First-principles data

We ran r2SCAN+SOC on electrons as charge carriers in AsS2 (P2_1) and found that its maximum PF/τ at 300 K is 6.7 ×10¹⁰ W/(m K² s), its maximum PF/τ at 600 K is 19 ×10¹⁰ W/(m K² s) and its maximum PF/τ at 900 K is 29 ×10¹⁰ W/(m K² s).
When holes in diantimony tritelluride (P-3m1) is calculated with HSE06+SOC, the maximum PF/τ at 300 K with a Seebeck coefficient of at least 100 μV/K in magnitude is 10 ×10¹⁰ W/(m K² s) and the maximum PF/τ at 600 K with a Seebeck coefficient of at least 100 μV/K in magnitude is 35 ×10¹⁰ W/(m K² s).